InSe2 (C2/m, monoclinic), two-dimensional (2D) nanosheet, 3 layers thick
functional: HLE16
ionization potential: 7.2 eV

CuO4Sn3, F(O) (next to 4 Sn) in a sheet, 1-in-16 replacement
functional: DFT-PBEsol
work function: 4.4 eV

Bi2IrMg6 (P31m, trigonal)
functional: mBEEF
density of states within about 0.4 eV of the Fermi level: 0.329 states/eV per atom

AlGa2Zr6 (P-62m, hexagonal)
functional: PET-OMAD-S (machine-learned potential)
lowest optical phonon at the zone centre (negative if imaginary): 71.76 cm⁻¹

Ir3Rh2 (I4/mmm, tetragonal)
functional: PBEsol+DMFT
largest lasting moment of a d shell in the paramagnet: 0.075 μB
largest instantaneous moment of a d shell: 1.299 μB
mass enhancement of the quasiparticles: 1.072

(010)-oriented Ag2BaTe2 surface (Pnma, orthorhombic), d_slab = 9.2 Å
functional: PET-MAD-S 1.6 (machine-learned potential)
surface energy: 0.5 J/m²

AuMgPtSc (F-43m, cubic), Cd(Au), 1-in-16 replacement
functional: DFT (LDA)
remark: doubtful: it includes the strain energy of another functional's geometry
substitution energy: 0.9 eV

Sc2Pd2Ga (Immm), neutral Pd vacancy, 30-atom cell, from the pure elements
functional: PET-OMAD-S (machine-learned potential)
formation energy: 2.2 eV

Co3Ni2Pt3 (Immm, orthorhombic)
functional: DFT-HSE06
calculated band gap: 0.0 eV

double perovskite GdO6RuSr2, Sr(Ru)⁰, 40-atom supercell, elemental reference states
functional: DFT-r2SCAN
remark: not the ground state
formation energy: 2.7 eV

RhS2Te (R-3m, rhombohedral)
functional: r2SCAN+D3(BJ)-ATM+SOC
remark: doubtful: it includes the strain energy of another functional's geometry
formation energy: -0.4 eV per atom

(100)-oriented AlBaInPd2 surface (P4/nmm, tetragonal), d_slab = 6.8 Å
functional: DFT-PBEsol
work function: 3.5 eV

Al2C5Si2Zr2 (R-3m, rhombohedral), Ga(Al), 25% Ga substitution
functional: DFT-r2SCAN
density of states within about 0.4 eV of the Fermi level: 0.127 states/eV per atom

C7Sn (P-43m, cubic)
functional: DFT-HSE06
remark: doubtful: it includes the strain energy of another functional's geometry
formation energy: 1.4 eV per atom

Nb2VC2 (C2/m)
functional: DFT-PBEsol
density of states within about 0.2 eV of the Fermi level: 0.470 states/eV per atom
shear modulus (Hill average): 139.8 GPa
Young's modulus (Hill average): 351.2 GPa
Poisson's ratio (Hill average): 0.256
longitudinal speed of sound in a polycrystal: 7.674 km/s
transverse speed of sound in a polycrystal: 4.394 km/s

BaSrTi2O6 (BST50) (R3m, rhombohedral)
functional: N12
remark: doubtful
hole mass (harmonic mean over directions): 1.445 m_e

C4HfSiZr2 (P3m1, trigonal)
functional: DFT-r2SCAN
onset of strong absorption (10 per μm): 1.566 eV
reflectance at 589 nm: 38.80 %
refractive index at 589 nm: 3.945
extinction coefficient at 589 nm: 1.155
refractive index at 193 nm: 1.915
extinction coefficient at 193 nm: 2.075

GaMgPt2 (P6_3/mmc, hexagonal), V(Ga)⁰, 32-atom supercell, elemental reference states
functional: PET-OMAD-S (machine-learned potential)
formation energy: 2.7 eV

Co5Ga4Al (P4/mmm), (110) surface, 4.0 Å film
functional: HSEsol
remark: doubtful
work function: 4.4 eV

CdHg2MgSe4 (P3m1, trigonal), O(i)⁰, 32-atom supercell, elemental reference states
functional: MACE-MPA-0 (machine-learned potential)
remark: doubtful
formation energy: -1.0 eV

C6Nb5Ti (C2/m, monoclinic)
functional: DFT-r2SCAN
volume: 11 Å³ per atom

In6MgZr (P4/mmm, tetragonal), Ag(Mg), 1-in-4 replacement
functional: DFT-PBEsol
density of states within about 0.4 eV of the Fermi level: 0.474 states/eV per atom

Au7Ca3Pd2 (C2/m, monoclinic), Zr(Ca) (20-fold site), 1-in-9 replacement
functional: vdW-DF-C09
density of states within about 0.4 eV of the Fermi level: 0.454 states/eV per atom

NiPdTl12 (I4/mmm, tetragonal)
functional: DFT (LDA)
remark: doubtful: it includes the strain energy of another functional's geometry
energy of mixing from PdTl6 and NiTl6 in the P4/mmm structure: 0.284 meV/atom